Crystal	Symmetry	Theory	Result
tetragonal RhYLa₂Ca	P4/mmm	r2SCAN	Im ε_inter at ħω = 3 eV 8.3; Im ε_inter at ħω = 5 eV 3.4
triclinic C₉H₁₄N₄NiS₄	P1̄	HSE06	calculated VBM–CBM gap 3.28 eV